Computed values

HfTiGeSi3 (space group C2) (-0.8% biaxial strain in the (010) plane) was studied in PET-OMat-S (machine-learned potential), where its E_strained − E_unstrained equals 2.165 meV atom⁻¹ and its mean biaxial stress (tension positive) equals -2.836 GPa. ZrCo2 (space group Fd-3m) ((001) plane strained biaxially by +1.5%, remaining dimensions unchanged) was studied in EAM (force field), where its E_strained − E_unstrained equals 6.654 meV atom⁻¹ and its mean biaxial stress (tension positive) equals 4.934 GPa. Within MACE-MPA-0 (machine-learned potential), Mg3ZnO4 (space group Cmmm) (+2.4% biaxial strain in the (001) plane) is found to have an E_strained − E_unstrained of 11.39 meV atom⁻¹ and a mean biaxial stress (tension positive) of 7.543 GPa. Within PET-OMat-S (machine-learned potential), Ta3Mo3C4 (space group P3m1) (-0.8% biaxial strain in the (0001) plane) is found to have an E_strained − E_unstrained of 2.346 meV atom⁻¹ and a mean biaxial stress (tension positive) of -3.828 GPa. rutile TiO2 (space group P4_2/mnm) ((001) biaxial strain, ε = -0.75%) was studied in r²SCAN, where its E_strained − E_unstrained equals 1.623 meV atom⁻¹ and its mean biaxial stress (tension positive) equals -2.956 GPa. MgLi2 (space group Fd-3m) ((001) biaxial strain, ε = -1%) was studied in SevenNet-0 (machine-learned potential), where its E_strained − E_unstrained equals 0.460 meV atom⁻¹ and its mean biaxial stress (tension positive) equals -0.375 GPa. Li2In3Sn2Pb (space group Pmmm) ((001) biaxial strain, ε = +1.5%) was studied in TPSS (remark: doubtful: it includes the strain energy of another functional's geometry), where its E_strained − E_unstrained equals 1.273 meV atom⁻¹. CuInGeSe4 (space group I-4) ((001) biaxial strain, ε = +1%) was studied in PBE+D3(BJ), where its E_strained − E_unstrained equals 0.572 meV atom⁻¹ and its mean biaxial stress (tension positive) equals 0.359 GPa. RbOs2O6 beta-pyrochlore (-3% [001] uniaxial strain) was studied in PET-MAD-S 1.6 (machine-learned potential), where its E_strained − E_unstrained equals 6.937 meV atom⁻¹ and its σ (uniaxial, tension positive) equals -5.195 GPa. InAlN2 (space group P3m1) ((10-10) biaxial strain, ε = +1%) was studied in PET-MAD-S 1.6 (machine-learned potential), where its E_strained − E_unstrained equals 2.742 meV atom⁻¹ and its mean biaxial stress (tension positive) equals 3.334 GPa. Within PET-OMat-S+D3(BJ) (machine-learned potential), Tl2Te5 (space group I4/m) (-1.6% biaxial strain in the (110) plane) is found to have an E_strained − E_unstrained of 2.655 meV atom⁻¹ and a mean biaxial stress (tension positive) of -0.805 GPa. TiV2WN4 (space group Pmm2) ((001) biaxial strain, ε = +0.8%) was studied in PET-OMat-S (machine-learned potential), where its E_strained − E_unstrained equals 2.815 meV atom⁻¹ and its mean biaxial stress (tension positive) equals 5.969 GPa. Pb2Ti4O9F2 (space group C2/m) (+1.12% shear strain between [010] and [100]) was studied in GGA-PBEsol, where its E_strained − E_unstrained equals 0.281 meV atom⁻¹ and its shearing stress equals 0.651 GPa. Ge5Si (space group P-3m1) ((0001) biaxial strain, ε = -1%) was studied in Tersoff (force field), where its E_strained − E_unstrained equals 2.678 meV atom⁻¹ and its mean biaxial stress (tension positive) equals -1.965 GPa. MgZnGe2O6 (space group R3) (-0.8% uniaxial strain along [11-20]) was studied in SevenNet-l3i5 (machine-learned potential), where its E_strained − E_unstrained equals 0.496 meV atom⁻¹ and its σ (uniaxial, tension positive) equals -1.933 GPa. In4GaAl2P7 (space group R3m) (-1% uniaxial strain along [0001]) was studied in GFN1-xTB (tight binding), where its E_strained − E_unstrained equals 0.703 meV atom⁻¹ and its σ (uniaxial, tension positive) equals -0.994 GPa. RuPdGe2 (space group Pmn21) (-0.75% biaxial strain in the (100) plane) was studied in r²SCAN, where its E_strained − E_unstrained equals 1.724 meV atom⁻¹ and its mean biaxial stress (tension positive) equals -2.410 GPa. Sb2Se2Te (space group R-3m) (+3% biaxial strain in the (0001) plane, other dimensions held) was studied in PET-OMat-S+D3(BJ) (machine-learned potential), where its E_strained − E_unstrained equals 15.85 meV atom⁻¹ and its mean biaxial stress (tension positive) equals 2.786 GPa. Within PET-OMat-S (machine-learned potential), Ga3AlN4 (space group P3m1) (+1% biaxial strain in the (0001) plane) is found to have an E_strained − E_unstrained of 2.926 meV atom⁻¹ and a mean biaxial stress (tension positive) of 4.042 GPa. Within AM05, anti-CdCl2-type Cs2O (space group R-3m) ((0001) plane strained biaxially by +2%, remaining dimensions unchanged) is found to have an E_strained − E_unstrained of 2.663 meV atom⁻¹ and a mean biaxial stress (tension positive) of 0.572 GPa. Within CHGNet 0.3.0 (machine-learned potential), Ga2AlP3 (space group P3m1) ((0001) biaxial strain, ε = +1%) is found to have an E_strained − E_unstrained of 1.284 meV atom⁻¹ and a mean biaxial stress (tension positive) of 1.021 GPa. TiV2NbO8 (space group Cmm2) (sheared by +1.5% between the [001] and [100] axes) was studied in SevenNet-0 (machine-learned potential), where its E_strained − E_unstrained equals -0.596 meV atom⁻¹ and its shearing stress equals 0.313 GPa. ScInAlN3 (space group P3m1) (-1.5% uniaxial strain along [1-100]) was studied in DFT-LDA, where its E_strained − E_unstrained equals 2.792 meV atom⁻¹ and its σ (uniaxial, tension positive) equals -5.585 GPa. Within PET-OMat-S (machine-learned potential), Cd5ZnS3Se3 (space group P3m1) ((0001) biaxial strain, ε = -0.5%) is found to have an E_strained − E_unstrained of 0.342 meV atom⁻¹ and a mean biaxial stress (tension positive) of -0.412 GPa.